Computed values

single Ru adatom on graphene under 3% of biaxial tension; r2SCAN+rVV10 (remark: this method missed its lab check on barriers); lowest hopping diffusion barrier 0.609 eV
single ruthenium adatom on Mo(110) whose surface layer is a quarter Ta; PBEsol (remark: not checked against measurements; the added element's arrangement is assumed); lowest hopping diffusion barrier 0.909 eV